{"formula": "HCOOH adsorbed on bare Ti(0001)", "case": "coverage 0.84 per nm², reacted: split into CHO2 (on Ti) and H (on Ti), 1 O-H bond opened", "xc": "vdW-DF2", "remark": "the same calculation in r2SCAN+rVV10 missed its lab check; other products may be lower", "energy change on reactive adsorption of the gas-phase molecule (negative if exothermic) [eV]": -4.96}
{"formula": "bare monoclinic ZrO2(-111) substrate", "case": "ordered monolayer of the thiol C6H5F9S (R-SH → RS* + H*, R = 1H,1H,2H,2H-perfluorohexyl, H* on a surface anion), 3.38 molecules per nm², 3 per cell", "xc": "rev-vdW-DF2", "remark": "protons moved, so the layer isn't quite the equation's product", "number of tail bonds in the gauche conformation [per cell]": 0, "mean count of surface attachment bonds [per molecule]": 1.67, "mean S_ads–Zr_surf bond length [Å]": 2.82}
{"formula": "fluorinated wurtzite ZnO(10-10) slab, 11.9 F per nm²", "case": "Br atom (bonded to 2 Zn of the surface; accepting an H bond from O) of reacted HBr (split into Br (on Zn) and H (on O)), coverage 0.75 per nm²", "xc": "PBEsol ΔSCF on r²SCAN+rVV10 geometries", "remark": "not checked against measurements; the surface is metastable, as it has a lower form; other products may be lower", "chemical shift ΔE_b of the bromine 3d5/2 binding energy relative to bromine bonded to hydrogen in HBr vapour [eV]": -2.02}
{"formula": "the aqueous cleavage of the Ge-O bond of Ge(OH)3-OGe(OH)3 (a cluster model of GeO2) by H3PO4", "case": "1 further explicit water, etchant at 1 mol/L, an alternative to the lowest path found, associative path", "xc": "LC-ωPBE-D3(BJ)/SMD//B3LYP-D4", "remark": "this method missed its lab check", "activation free energy at 25 °C (largest rise from the reactants or any earlier minimum) [kJ mol⁻¹]": 42.0}